Cs₂ReI₄Cl₂ in No. 12 by r2SCAN+rVV10 -> electron effective mass perpendicular to the ab plane 4.3 m0, m_e*[010] 4.4 m0
CdCr₂SeS₃ in No. 44 by r2SCAN -> m_e*[010] 0.37 m0, electron effective mass along a 0.39 m0, electron m* (∥ c) 0.39 m0
NaBiSn₂Br₈ in No. 10 by r2SCAN+rVV10 -> m_e* along [101] 0.22 m0, electron effective mass along an axis tilted 5 degrees from [101̄] 2.8 m0, m_e*[010] 4.0 m0
Ca₂Ag₂US₆ in No. 12 by r2SCAN+rVV10 -> electron effective mass along a direction 4° from [001] 17 m0